Compound; Symmetry; Method; Remark; ΔE_mix vs. F-43m InSb and F-43m InBi [meV atom⁻¹]
cubic In4BiSb3; P-43m; r²SCAN-L; -; 5.748
cubic In4Bi3Sb; P-43m; HSE06; doubtful: it includes the strain energy of another functional's geometry; 4.031